Calculated properties

crystal & space group & system & method & remark & result \\
\hline
AuAg5Zn6 & Cmmm & Ga substituting for Zn (next to 6 Ag and 2 Au), 1 in 18 & r²SCAN & - & substitution energy 0.24 eV \\
Ca2LaZn2Ga2(11-20) & R-3m & thickness t = 11.1 Å & r2SCAN+D3(BJ) & doubtful: it includes the strain energy of another functional's geometry & surface energy 1.20 J/m2 \\
Rb4IrO4 & C2/m & (010) surface, 6.5 Å film & DFT-LDA & doubtful: it includes the strain energy of another functional's geometry & surface energy 0.58 J/m2 \\
Ga4B3As7 & Cm & In substituting for Ga (site 3 of 4), 1 in 12 & r²SCAN & - & lattice constant a 6.510 Å; lattice constant b 3.759 Å; lattice constant c 21.91 Å; mean distance from the doped site to its 4 nearest neighbours 2.517 Å; change in volume per atom 1.346 % \\